Simulation summary

## trigonal ScInCrWO8 (P3m1, #156)
SevenNet-l3i5 (machine-learned potential) results
remark: doubtful: the cell and its end members may not have kept one structure
excess enthalpy over a mechanical mixture of P-3m1 ScInW2O8 and P-3m1 ScInCr2O8: -8.323 meV atom⁻¹